At, Se substituting for At in a sheet, 1 in 32 by HSE → total spin moment per cell 1 μ_B, max. atomic spin moment ms 0.388 μ_B
wurtz-stannite Cu2HgSiSe4, Si-site Ga, 1 in 4 by PET-MAD-S 1.6+D3(BJ) (machine-learned potential) → substitution energy E_sub -0.44 eV
BSe in R3m, nanosheet, 1 layer by HSE06+D3 → electron affinity (EA) 2.63 eV
half-Heusler LiZnAs(110) surface in F-43m, 12.5 Å film by PET-OMAD-S (machine-learned potential) → γ_surf 0.57 J/m^2
Ru2IrRhCo in C2/c by r²SCAN → electronic density of states near the Fermi level (within about 0.4 eV) 1.016 states/eV per atom, spin polarization P close to the Fermi level -7.80 %, max. atomic spin moment ms 1.603 μ_B
Sc10Sn3Sb3 in P31m, Sb-site Al, 1 in 9 by rev-vdW-DF2 → electronic density of states near the Fermi level (within about 0.4 eV) 0.841 states/eV per atom
SrBi2O4 in C2/m, O-site As (site 3 of 4), 1 in 16 by r2SCAN+D3(BJ) → total spin moment per cell 1 μ_B, max. atomic spin moment ms 0.459 μ_B
NpI3 in Cmcm by rVV10+SOC → max. atomic spin moment ms 3.712 μ_B